Calculated properties

- adsorbed CH3CHNHCH3 on Ru(0001): RPBE//rev-vdW-DF2 (remark: the same calculation in rev-vdW-DF2 missed its lab check) formation energy (against CH4(g), NH3(g) and H2(g)) 3.01 eV
- β-phase Si3N4 (0001) surface functionalized with fluorine at 6.0 atoms/nm² and NH at 6.0 groups/nm², etch step (*N)2(*NH)SiF + HF(g) → (*N)2SiF2···*NH2 (HF adding across the Si-N back bond (to *NH)), lateral cell size: 1.50 nm²: r2SCAN+rVV10 zero-point correction to the activation barrier (from the adsorbed state) -0.02 eV, zero-point correction to the transition-state energy (relative to the separated reactants) 0.04 eV, zero-point correction to the adsorption energy before reaction 0.06 eV, zero-point correction to the reaction energy (from the separated reactants to the product) 0.17 eV
- am-HfO2 with 6.7 F per nm² of surface, ligand transfer F* + SOCl2 → Cl* + SOFCl, which hands Cl to a top Hf atom (originally bonded to 5 F and 1 O), in-plane supercell area: 1.19 nm2: r2SCAN+rVV10 (remark: one patch of a glass that a learned potential made; the surface is metastable, as it has a lower form) zero-point correction to the activation barrier (from the adsorbed state) -0.03 eV, zero-point correction to the transition-state energy (relative to the separated reactants) 0.00 eV, zero-point correction to the adsorption energy before reaction 0.03 eV, zero-point correction to the reaction energy (from the separated reactants to the separated products) 0.01 eV
- 4H-SiC, hydrogen at an interstitial site next to oxygen at an interstitial site, 4H phase, in the -1 charge state: r2SCAN meta-GGA Bader charge of Si (one atom 0.2 Å from the defect's centre) 2.90 e, Bader charge of C (one atom 1.7 Å from the defect's centre) -2.71 e, Bader charge of C (mean over 2 atoms 2.0 Å from the defect's centre) -2.75 e, Bader charge of Si (mean over 2 atoms 2.7 Å from the defect's centre) 2.75 e, Bader charge of Si (mean over 2 atoms 2.8 Å from the defect's centre) 2.74 e, Bader charge of C (one atom 2.9 Å from the defect's centre) -1.50 e
- wurtzite ZnO with Be on 25% of the cation sites, (0001) film at +3% biaxial strain, one quasi-random Zn36Be12O48 cell, single domain: r2SCAN meta-GGA (remark: not checked against measurements) piezoelectric constant e33 1.69 C/m², piezoelectric constant e31 -0.30 C/m², piezoelectric constant e15 -0.21 C/m², piezoelectric constant e31,f of a clamped film -1.19 C/m²
- amorphous In-Ga-Zn oxide (In:Ga:Zn = 2:2:1), In atom (bonded to 5 O at 2.04 to 2.43 Å), defect-free, quenched sample 5: r2SCAN meta-GGA (remark: such values missed their lab check, which had only other elements; a learned potential made the glass; the sign means little, as η is near 1) quadrupole coupling C_Q of ¹¹⁵In 231 MHz, field-gradient asymmetry η 0.97
- gas-phase reaction GaF3(AsH3) → GaF3 + AsH3: ωB97M-V//PBE0-D3(BJ) (remark: this method missed its lab check) bond dissociation enthalpy at 298 K 67.3 kJ/mol, Gibbs energy of reaction at 298 K and 1 bar 28 kJ/mol, Gibbs energy of reaction at 500 K and 1 bar 0.0 kJ/mol, Gibbs energy of reaction at 700 K and 1 bar -28 kJ/mol
- gaseous SiH(OMe)2, name: hydridodimethoxosilicon: ωB97M-V//ωB97X-D3(BJ) Si 3p share of the extra electron's orbital in the relaxed anion 54 %, Si 3s share of the extra electron's orbital in the relaxed anion 22 %, O 2p share of the extra electron's orbital in the relaxed anion 9 %, H 1s share of the extra electron's orbital in the relaxed anion 9 %, root-mean-square radius of the extra electron's orbital in the relaxed anion 1.8 Å